Computed values

At the vdW-DF-cx level, the (110) surface of Sc2TiZn3 (space group P4/mmm) (9.1 Å film) shows a calculated electronic band gap of 0.00 eV.

At the DFT (LDA) level, InSbSSe<sub>2</sub> (space group P3m1) shows a calculated electronic band gap of 0.35 eV.